| Formula | Space group | System | Functional | Theoretical E_g [eV] | experiment |
|---|---|---|---|---|---|
| TaVPt6 | Cmmm | +2.4% biaxial strain parallel to (001) | hybrid DFT (HSE06) | 0.00 | - |
| In3AlN4 | R3m | - | HISS | 1.93 | - |
| cubic CdO2 | Pa-3 | -3.6% biaxial strain in the (110) plane, other dimensions held | r2SCANh+SOC | 3.00 | - |
| Ba3Lu2O7 | I4/mmm | - | hybrid DFT (HSE06) | 0.00 | - |
| HfTi2GeO8 | Cmmm | using the HfSn2GeO8 cell parameters | hybrid DFT (HSE06) | 3.23 | - |
| KBa2O6I | Fm-3m | - | GLLB-SC | 5.90 | - |
| HfSiGe2O8 | Pmmm | - | DD-RSH-CAM | 4.96 | - |
| RbK2Nb3O9 | P3m1 | - | mBJ | 3.15 | - |
| Ga3AlN4 | P-43m | - | DFT (r2SCAN) | 2.79 | Al0.25Ga0.75N (alloy, amorphous): optical gap = 4.1 eV (film, from transmission cutoff near 300 nm, UV-visible transmission) |
| ZrMo2O8 | Pmn2_1 | +2% [010] uniaxial strain | DFT (r2SCAN) | 3.66 | - |
| Ta2O5 | Cmmm | shear strain of +2.4% between the [100] and [010] directions | hybrid DFT (HSE06) | 3.65 | unstrained Ta2O5 (phase not stated): band gap = 4.0 eV |
| TiZrGe2As2 | P4mm | - | hybrid DFT (HSE06) | 0.00 | - |